{"formula": "clean (-111) face of HfO2 in the monoclinic phase", "case": "surface Hf atom (bonded to 6 O, and to As of the adsorbate; 1.1 Å below the adsorbate-free surface's top heavy atom) beside intact adsorbed AsH3, surface concentration Γ = 0.76 nm⁻²", "xc": "r²SCAN+rVV10", "length of the shortest hafnium–oxygen bond [Å]": 2.05, "longest Hf-O bond distance [Å]": 2.26, "distance from surface Hf to the bonded As atom of the adsorbate [Å]": 2.97}